When BeHg3SeTe3 (space group R3m) is calculated with DFT-HSE06, the heat of formation is -0.28 eV atom⁻¹.

We ran DFT-r2SCAN on Sr4O2I3Br (space group Cm, monoclinic) and found that its heat of formation is -2.56 eV atom⁻¹.

When Ca2PtAuP2 (space group P-6m2) is calculated with DFT-PBEsol, the heat of formation is -1.03 eV atom⁻¹.

When AlGaScN3 (space group I4mm, tetragonal) is calculated with DFT-PBEsol, the heat of formation is -1.14 eV atom⁻¹.

We ran DFT-PBEsol on TaLiSe2 (space group P-6m2, hexagonal) and found that its heat of formation is -0.97 eV atom⁻¹.

When BiYNa2Te4 (space group P2/m, monoclinic) is calculated with PET-OMat-S (machine-learned potential), the heat of formation is -0.94 eV atom⁻¹.

When W2ZrO8 (space group P-3m1, trigonal) is calculated with DFT (LDA) (remark: doubtful: it includes the strain energy of another functional's geometry), the heat of formation is -2.78 eV atom⁻¹.

We ran DFT-r2SCAN on Al3AgSb2Te2 (space group P-4m2, tetragonal) and found that its heat of formation is -0.34 eV atom⁻¹.

We ran DFT (LDA) on CdMgO2 (space group R3m, rhombohedral) (remark: doubtful: it includes the strain energy of another functional's geometry) and found that its heat of formation is -2.00 eV atom⁻¹.

When Ga2In2As3Sb (space group Amm2, orthorhombic) is calculated with WC, the heat of formation is -0.18 eV atom⁻¹.

We ran DFT-PBEsol on K2SiH6 (space group Fm-3m) and found that its heat of formation is -0.21 eV atom⁻¹.

We ran DFT-HSE06 on WTiGe (space group P-62m, hexagonal) (remark: doubtful: it includes the strain energy of another functional's geometry) and found that its heat of formation is -0.30 eV atom⁻¹.

When LiAgB2S4 (space group I-4) is calculated with rMS-RPBEl, the heat of formation is -0.47 eV atom⁻¹.

When W7Ge (space group Pm-3, cubic) is calculated with r2SCAN+SOC, the heat of formation is 0.18 eV atom⁻¹.

When SnHf3O8 (space group P2, monoclinic) is calculated with SOGGA11, the heat of formation is -2.74 eV atom⁻¹.

When K2SO3 (space group P-3m1, trigonal) is calculated with r2SCAN+D3(BJ), the heat of formation is -1.93 eV atom⁻¹. Experimentally, K2SO3 (P-3m1) has a formation enthalpy of -1125.5 kJ/mol, or -1.9442 eV/atom (298 K).

We ran DFT-r2SCAN on RbAsSe3 (space group Immm, orthorhombic) and found that its heat of formation is -0.53 eV atom⁻¹.

When TlNiF6 (space group R-3) is calculated with rMS-RPBEl (remark: doubtful: it includes the strain energy of another functional's geometry), the heat of formation is -1.48 eV atom⁻¹.

When Ru5WSi4 (space group P4/mmm, tetragonal) is calculated with BEEF-vdW, the heat of formation is -0.52 eV atom⁻¹.

When InZr2N (space group R3m, rhombohedral) is calculated with DFT-PBEsol, the heat of formation is -1.20 eV atom⁻¹.

When In2Si2O7 (space group P2_1/c, monoclinic) is calculated with r2SCAN+D3(BJ) (remark: doubtful: it includes the strain energy of another functional's geometry), the heat of formation is -2.55 eV atom⁻¹.

When Pt2S2SeTe (space group Pm, monoclinic) is calculated with vdW-DF3-opt1, the heat of formation is -0.41 eV atom⁻¹.

When Ni2AlCu3O6 (space group C2/m, monoclinic) is calculated with DFT-HSE06, the heat of formation is -1.33 eV atom⁻¹.

We ran DFT-r2SCAN on Al3Hg3S3I2Br (space group P31m, trigonal) and found that its heat of formation is -0.80 eV atom⁻¹.

When Mg2Au2Y (space group I4/mmm, tetragonal) is calculated with DFT-PBEsol, the heat of formation is -0.62 eV atom⁻¹.

We ran DFT-HSE06 on Ba2CaAu (space group P4/mmm) and found that its heat of formation is -0.34 eV atom⁻¹.

When Ba2BN2H (space group R-3m, rhombohedral) is calculated with DFT-PBEsol, the heat of formation is -0.91 eV atom⁻¹.

We ran DFT-r2SCAN on HgCd2MgSe4 (space group Pmm2, orthorhombic) and found that its heat of formation is -0.81 eV atom⁻¹.

When BiTlS2 (space group R3m, rhombohedral) is calculated with DFT-r2SCAN, the heat of formation is -0.48 eV atom⁻¹.

We ran PET-OMat-S (machine-learned potential) on PbLi2GeS4 (space group I-42m, tetragonal) and found that its heat of formation is -0.83 eV atom⁻¹.

We ran revTPSS on Mg4SnSb (space group P4/mmm) and found that its heat of formation is -0.19 eV atom⁻¹.

We ran r2SCAN+SOC on TaWC2 (space group Pmm2, orthorhombic) and found that its heat of formation is -0.24 eV atom⁻¹.